Computed values

At the r2SCAN+U level, CuMnO$_{3}$ (space group No. 2) shows an energy of formation of -1.43 eV/atom.
According to PBE+U, V$_{2}$O$_{3}$F (space group No. 38) has a volume of 10.9 Å³/atom.
At the optB86b-vdW level, Na$_{2}$AgBr$_{3}$ (space group No. 129) shows an energy of formation of -1.18 eV/atom.
According to r2SCAN+rVV10, LaNiI (space group No. 164) has a net moment of 0.00 μB/atom.
According to vdW-DF3-opt2, CdI2-type magnesium bromide has a net moment of 0.00 μB/atom.
At the DFT (r2SCAN) level, GeReF8 (space group C2221) shows a volume of 15.6 Å³/atom.
At the r2SCAN+rVV10 level, MnZnP (space group No. 129) shows a density of 5.98 g/cm³, a cohesive energy of 3.22 eV/atom and a states at Fermi level of 0.317 per eV per atom.
According to DFT (r2SCAN), Cs$_{2}$CdTiTe$_{4}$ (space group No. 121) has a density of 4.95 g/cm³, an energy above competing phases of 45 meV/atom and a cohesive energy of 3.00 eV/atom.
According to DFT (r2SCAN), LiBH$_{4}$ (lithium borohydride) (space group No. 40) has a density of 0.72 g/cm³, an energy above competing phases of 20 meV/atom and a cohesive energy of 3.20 eV/atom. Experimentally, LiBH4 (Pnma) has a density of 0.666 g/cm³.
According to DFT (r2SCAN), CuAu7 (space group R3) has a density of 17.42 g/cm³, an energy above competing phases of 52 meV/atom and a states at Fermi level of 0.33 per eV per atom.
At the r2SCAN+rVV10 level, PrLi<sub>2</sub>Sb<sub>2</sub> (space group P-3m1) shows an energy of formation of -0.85 eV/atom.
According to DFT (r2SCAN), ScCrB4 (space group Cmmm) has a density of 4.32 g/cm³, an energy above competing phases of 8 meV/atom, a cohesive energy of 6.11 eV/atom and a states at Fermi level of 0.05 per eV per atom.